DFT results

Hf2Ta3C5 (R-3m) | SevenNet-l3i5 (machine-learned potential) | shear modulus (Hill average) 163.5 GPa | Young's modulus (Hill average) 413.2 GPa | elastic constant C11 492.6 GPa | elastic constant C12 173.0 GPa | elastic constant C13 201.0 GPa | elastic constant C33 490.6 GPa
GaAlO3 (R32) | DFT (PBE) | shear modulus (Hill average) 111.0 GPa | Young's modulus (Hill average) 284.1 GPa | elastic constant C11 395.5 GPa | elastic constant C12 159.4 GPa | elastic constant C13 112.8 GPa